Computed values

LAK on r2SCAN geometries run on low-density a-InGaZnO₄ model with ρ = 5.53 g·cm⁻³, Zn atom (bonded to 4 O; 3.59 Å from the defect) at an O vacancy (charge 0; the missing O was bonded to 3 In and 1 Zn; nearest metals In at 1.7 Å, Zn at 2.0 Å, In at 2.5 Å, In at 2.9 Å and In at 2.9 Å) (remark: such values missed their lab check; a learned potential made the glass; the sign means little, as η is near 1) finished: quadrupole coupling C_Q of ⁶⁷Zn = -20.5 MHz
r2SCAN+rVV10//rev-vdW-DF2 run on CH₂CH₂CCCHCHC* on Ir(211) (remark: the same calculation in rev-vdW-DF2 missed its lab check) finished: formation energy (against CH4(g) and H2(g)) = 6.17 eV